Calculated properties

Q: What does r²SCAN+rVV10 give for a neutral Na-on-La antisite in NaSr2LaS4 (space group P2/m) (32-atom cell, from the pure elements)?
A: The energy of formation is 6.61 eV.